Calculated properties

Crystal & System & Method & Remark & Result \\
\hline
low quartz (SiO₂) & interstitial copper, charge 0, spin 1/2, about C2 symmetry, nucleus: O with 2 Si at 1.63 to 1.64 Å and 1 Cu at 2.15 Å, 2.15 Å from the atom with the most spin, mean of 2 alike & r2SCAN on HSE06 geometries & this charge is never the stable one & quadrupolar coupling constant χ of oxygen-17 -4.86 MHz; net unpaired spin inside the atomic Voronoi polyhedron 0.018 electrons \\
Cu₂O(100) with 5.6 bridging OH/nm² (model of native copper oxide) & HfCl4 adsorbed on a full inhibitor layer of (dimethylamino)trimethylsilane (bound by SiMe3(NMe2) + H* → SiC3H9* + C2H7N; 2.8 per nm²), less one molecule per cell,, 1.43 nm² supercell & r2SCAN+rVV10 & - & shortest distance from the molecule's Cl to the surface's Cu 2.27 angstrom; shortest distance from the molecule's Hf to the surface's O 1.99 angstrom; z-position of the precursor Hf relative to the top heavy atom of the undisturbed layer -0.6 angstrom; net Bader charge on the adsorbed molecule -0.11 e \\
amorphous InGaZnO₄ quenched at 270 K/ps & O atom (of a hydroxyl; neighbours Ga at 1.87 Å (which has 4 O), In at 2.26 Å (6 O); H at 0.983 Å; 0.98 Å from the defect) at interstitial H (charge +1; as a hydroxyl; nearest metals Ga at 2.4 Å, Ga at 2.6 Å, In at 2.7 Å, In at 2.8 Å and Ga at 2.9 Å) & LAK with a full core hole on r2SCAN geometries & such values missed their lab check; a learned potential made the glass & O K-edge absorption onset shift relative to the same atom without the defect 2.21 eV; shift in the center of gravity of the O K-edge absorption relative to the same atom without the defect 1.07 eV \\
amorphous AlOF & reaction AlH3* → Al vacancy + AlH3(g) at a top Al atom (originally bonded to 4 F and 2 O), 1.39 nm² cell of a rebuilt version of the surface & r2SCAN+rVV10 & not checked against measurements; a state may be metastable; one site of one small amorphous model & etch product desorption energy 3.13 eV \\